Computed values

| crystal | symmetry | case | functional | remark | result |
|---|---|---|---|---|---|
| Co6TaW3 | P1, triclinic | - | DFT (r2SCAN) | - | electronic density of states near the Fermi level (within about 0.4 eV) 0.799 states/eV per atom; alloy formation enthalpy from the Fdd2 parent compounds Ta2Co3 and W2Co3 -1.256 meV/atom |
| NbAu2 | P6/mmm | Na substituting for Nb, 1 in 9 | PET-MAD-S 1.6 (machine-learned potential) | - | energy of substitution 0.53 eV |
| Ir4Sn3Pb | Imm2 | - | DFT (r2SCAN) | - | ρ 13.91 g/cc; average nearest-neighbor distance ⟨dNN⟩ 2.700 Å; lattice constant a 4.032 Å; b 11.33 Å; unit-cell parameter c 6.964 Å; average nearest-neighbor distance around Sn (CN = 6) 2.706 Å |
| CoNiP4W2 | P-3m1, trigonal | neutral nickel vacancy (V_Ni), 32-atom host supercell, chemical potentials taken from the elemental phases | DFT (r2SCAN) | - | ΔEf 1.20 eV |
| BaGeNi | - | (001)-cut slab, thickness ≈ 8 Å, indices referred to the ordered cell | WC | - | electronic density of states near the Fermi level (within about 0.2 eV) 0.808 states/eV per atom |
| Al2Ba2O9SnSr | P-3m1, trigonal | - | MACE-MPA-0 (machine-learned potential) | - | enthalpy of formation -2.56 eV atom⁻¹ |
| F6RuTl | R-3m, rhombohedral | - | optPBE-vdW | - | hole effective mass (harmonic mean over directions) 2.403 mₑ; highest spin magnetic moment among all atomic sites 2.063 Bohr magnetons |
| Hf3Cu4Si2 | P-62m | (10-10) surface, 16.2 Å film | hybrid DFT (HSE06) | - | electronic density of states near the Fermi level (within about 0.2 eV) 0.321 states/eV per atom |
| TiMnIrZn | F-43m | - | DFT (r2SCAN) | - | volume 14.4 Å³/atom |
| Hf2Te8TiZr | C2/m, monoclinic | free-standing 2D crystal, 1 layer thick | N12 | - | work function 4.55 eV |
| In2Ga6As2Bi3Sb3 | C2 | - | PET-OMAD-S (machine-learned potential) | - | polycrystalline shear modulus in the Voigt-Reuss-Hill approximation 21.12 GPa; modulus of elasticity (Hill average) 54.91 GPa; max. Γ phonon freq. (computed cell) 221.0 cm^-1; alloy formation enthalpy from the Pmm2 parent compounds InGa3AsSb3 and InGa3AsBi3 3.159 meV/atom; Poisson's ratio νH in the Hill approximation 0.300; polycrystalline longitudinal sound velocity 3.426 km/s |
| CoInTi2(100) | C2/m, monoclinic | 6.2-Å-thick slab | hybrid DFT (HSE06) | - | electronic density of states near the Fermi level (within about 0.2 eV) 0.419 states/eV per atom |
| SiTi5(100) | Cmmm, orthorhombic | 5.9-Å-thick slab | DFT (PBEsol) | - | electronic density of states near the Fermi level (within about 0.2 eV) 1.427 states/eV per atom |
| BaBi2Li4 | R-3m, rhombohedral | - | r2SCAN+D3(BJ) | - | conduction-band effective mass 0.38 mₑ |
| Au2Mg3Zn4 | C2/m, monoclinic | - | DFT (r2SCAN) | - | min. internuclear distance 2.458 Å |
| Al2Ga3PSb4(11-20) | R3m, rhombohedral | 8.5-Å-thick slab | HISS+SOC | doubtful: this k-mesh is coarse for a metal | ionization potential 5.36 eV |
| GaRh2SiY(100) | P4/nmm, tetragonal | 6.1-Å-thick slab | BEEF-vdW | doubtful: it includes the strain energy of another functional's geometry | surface energy γ 1.47 J/m² |
| Au2HfPd(001) | Pmmn, orthorhombic | 20.0-Å-thick slab | MS0 | - | electronic density of states near the Fermi level (within about 0.2 eV) 0.466 states/eV per atom |
| NbO6Pb2Zr | R3m, rhombohedral | substitutional gallium on the lead site (Ga_Pb) (site 1 of 2), substitution level 1/8 | hybrid DFT (HSE06) | - | energy of substitution -1.15 eV |
| Mg8SiSn3 | Pm-3m, cubic | - | DFT-LDA | without LO-TO splitting | top zone-centre optical mode 298 cm^-1 |
| At2Pb | P63mc, hexagonal | - | hybrid DFT (HSE06) | doubtful: it includes the strain energy of another functional's geometry | enthalpy of formation -0.95 eV atom⁻¹ |
| MgHgZn2Te4 | P3m1 | - | DFT-LDA | doubtful: the gap is so narrow that the bands may be inverted | hole effective mass (harmonic mean over directions) 0.105 mₑ |
| Zr2Ta3Ge4 | P21/c | (010) surface, 3.5 Å film | BEEF-vdW | - | calculated energy band gap 0.00 eV |
| C4HfMoZr2 | R3m, rhombohedral | substitutional manganese on the molybdenum site (Mn_Mo), substitution level 1/4 | DFT (r2SCAN) | - | electronic density of states near the Fermi level (within about 0.4 eV) 0.246 states/eV per atom; spin polarization near EF 2.34 %; total spin moment per cell 2.783 Bohr magnetons; highest spin magnetic moment among all atomic sites 2.914 Bohr magnetons |